Q: What does PET-MAD-S 1.6 (machine-learned potential) give for La2Zn2Cu in C2/m (remark: doubtful: it relaxed to a cell whose proportions differ from the given one's by over 8%)?
A: The lowest optical phonon at the zone centre (negative if imaginary) is 40.06 cm⁻¹.

Task: estimate the MACE-MPA-0 (machine-learned potential) result for Zr2TiNi2Si3 (zirconium titanium nickel silicide) in Cmc2_1.
Answer: lowest optical phonon at the zone centre (negative if imaginary) 80.58 cm⁻¹

Q: What does PBEsol give for KBa2O6I in R-3?
A: The lowest optical phonon at the zone centre (negative if imaginary) is 54.09 cm⁻¹.

Task: estimate the PET-OMAD-S (machine-learned potential) result for AgBiSiSe4 in I-4.
Answer: lowest optical phonon at the zone centre (negative if imaginary) 31.65 cm⁻¹

Q: What does PET-MAD-S 1.6 (machine-learned potential) give for ZnTiCl6 (zinc titanium chloride) in Fm-3m?
A: The lowest optical phonon at the zone centre (negative if imaginary) is -66.26 cm⁻¹.

Q: What does PET-OMat-S (machine-learned potential) give for intermetallic Au2Pb3 in P6_3/mmc?
A: The lowest optical phonon at the zone centre (negative if imaginary) is 21.54 cm⁻¹.

Task: estimate the PET-MAD-S 1.6 (machine-learned potential) result for RbHSe in P2_1/m.
Answer: lowest optical phonon at the zone centre (negative if imaginary) 26.27 cm⁻¹

Task: estimate the HSE06+D3(BJ) result for C13H12N2O2 in P-1 (at 3 GPa).
Answer: lowest optical phonon at the zone centre (negative if imaginary) 66.25 cm⁻¹

Q: What does PET-MAD-S 1.6 (machine-learned potential) give for Ti2TaGe3 (titanium tantalum germanide) in Cmmm?
A: The lowest optical phonon at the zone centre (negative if imaginary) is 46.98 cm⁻¹.

Q: What does MACE-MPA-0 (machine-learned potential) give for Y3Sb2Te in P-3m1?
A: The lowest optical phonon at the zone centre (negative if imaginary) is 74.78 cm⁻¹.

Task: estimate the r2SCAN result for ZrFeC2 (zirconium iron carbide) in P4/nmm.
Answer: lowest optical phonon at the zone centre (negative if imaginary) 117.3 cm⁻¹

Task: estimate the PET-MAD-S 1.6 (machine-learned potential) result for SrLiZnAs2 in I-4m2.
Answer: lowest optical phonon at the zone centre (negative if imaginary) 65.88 cm⁻¹